r²SCAN gives MgHgIn₄Se₈ [F4̄3m, cubic] (temperature: 300, doping: 20) a ratio of the best axis's peak power factor with electrons at 300 K to the worst axis's at that doping of 1.0, a complexity factor with 10²⁰ holes per cm³ at 300 K of 4.0 and a ratio of the best axis's peak power factor with holes at 300 K to the worst axis's at that doping of 1.0.